Calculated properties

## rhombohedral AlMg (R-3m), +0.5% [1-100] uniaxial strain
PBE+D3(BJ) results
density of states within about 0.2 eV of the Fermi energy: 0.413 states/eV per atom
average electron speed at the Fermi level: 11.80 10⁵ m/s

## alpha-LaC2, under 2 GPa pressure
SevenNet-0 (machine-learned potential) results
remark: without LO-TO splitting
highest phonon wavenumber at q = 0 (without LO–TO splitting): 1671 cm-1

## rhombohedral AlInPAs (R3m), +3% biaxial (0001) strain at constant perpendicular cell length
DFT-PBEsol results
average nearest-neighbor distance: 2.507 angstrom
shortest Al–X distance (X in the first shell): 2.468 angstrom
d_max from Al to its first coordination shell: 2.512 angstrom

## tetragonal Cu3Ba2O4Cl2 (I4/mmm), [001], [100] shear strain component = +0.75%
DFT-PBEsol results
calculated bandgap energy: 0.00 eV